F-43m SiC(110) on F-43m ZnS(110) was studied in r2SCAN+rVV10, where its work of separation (WoS) equals 1.60 J m-2, its minimum distance across the interface d_min equals 1.87 angstrom and its dipole-induced potential shift at the interface equals 0.37 eV. a bilayer with HgI2 on top of WSi2N4 was studied in r2SCAN+rVV10, where its adhesion energy equals 12.29 meV/Å², its d_int equals 3.494 angstrom and its interface dipole (ID) equals 0.09 eV.